crystal  symmetry  system  functional  remark  electron affinity (EA) [eV]
AlB5N6  C2  (100) surface, 11.9 Å film  r²SCAN+rVV10  -  4.47
GaAl4PSb4  Imm2  (100) surface, 6.4 Å film  PBEsol  -  5.01
Mg3ZnO4  Imm2  (100) surface, 3.5 Å film  PBEsol  -  2.86
Hg3SeTe2 (010)  Imm2  13.6 Å thick  vdW-DF2  -  5.11
HfTi2SiO8  Cmm2  (010) surface, 9.7 Å film  r2SCAN  -  5.77
Li2Nb2Se3S (11-20)  P3m1  6.9 Å thick  HSE06  -  4.08
InNiF6 (10-10)  R-3  7.3 Å thick  PBEsol  -  8.20
Na5HCl4  I4/mmm  (100) surface, 5.9 Å film  HISS  -  1.48
Tl2ZnSiTe4 (100)  I-42m  8.3 Å thick  PBEsol  -  4.59
BeCdSn2As4 (100)  I-4  5.8 Å thick  r2SCAN  -  4.22
GdTe2 (100)  P4/nmm  4.4 Å thick  HISS  doubtful  5.22
CoC4N2H4Cl2  -  neutral C vacancy in a sheet, 26-atom cell  HSE06  doubtful  4.12